crystal, system, functional, "change in outward dipole moment per cell after the reaction step and removal of any gaseous product, relative to the surface before the step [e Å]"
α-quartz SiO2(0001) with 9.7 geminal silanols per nm², "etch step (*O)2SiCl2 + HCl(g) + H2O(g) → (*O)SiCl3 + *OH + H2O(g) (HCl breaking the Si-O back bond, with H2O as the proton's relay), 1.44 nm² cell", r2SCAN+rVV10, 0.16